Computed values

Q: What does PBEsol give for Ga₃PSb₂ [Imm2] (remark: without LO-TO splitting)?
A: The highest-frequency Γ mode without LO–TO splitting is 346 1/cm.

Q: What does LDA give for Hf2Ge [I4/mcm]?
A: The formation energy from the elements is -0.73 eV atom⁻¹.